Rb2ThF6 in P-62m; r2SCAN0; computed electronic band gap: 10.01 eV
cubic Mg₂TlKF₆ in Fm3̄m, No. 225; HSE06; computed electronic band gap: 6.29 eV
orthorhombic BiTlOF₂ in Pnma, No. 62; r2SCAN+rVV10; computed electronic band gap: 3.13 eV
rhombohedral SnLi₂Br₆ in R3̄, No. 148; HSE06; computed electronic band gap: 3.17 eV
monoclinic ZrS₃ (zirconium trisulphide) in P2₁/m, No. 11; HSE06; computed electronic band gap: 2.01 eV; vs expt.: optical gap 2.08 eV (ZrSe3 type, single crystal, indirect exciton gap, E perpendicular to b, optical absorption)
SrIn2Se4 in I422; r2SCAN+rVV10; computed electronic band gap: 2.22 eV
rhombohedral CeSrN₂ in R3m, No. 160; HSE06; computed electronic band gap: 0.00 eV
Li3AuO2 in Ibam; HSE06+D3; computed electronic band gap: 1.90 eV
monoclinic InBi₂Se₄Cl in C2/m, No. 12; HSE06; computed electronic band gap: 1.69 eV
tetragonal PdPb₃O₄ in I4mm, No. 107; HSE06+D3; computed electronic band gap: 1.94 eV
orthorhombic FeSbSe in Pmn2₁, No. 31; r2SCAN; computed electronic band gap: 0.00 eV
triclinic FeF₄ (iron(IV) fluoride) in P1, No. 1; r2SCAN+U; computed electronic band gap: 0.29 eV
CsTl4F5 in R-3m; r2SCAN; computed electronic band gap: 2.82 eV
trigonal AlLiCs₂H₆ in P3̄m1, No. 164; HSE06; computed electronic band gap: 3.74 eV
tetragonal GaV₂ in I4/mcm, No. 140; PBE; computed electronic band gap: 0.00 eV
tetragonal Nb₂K₂O₅F in P4/mmm, No. 123; r2SCAN; computed electronic band gap: 0.00 eV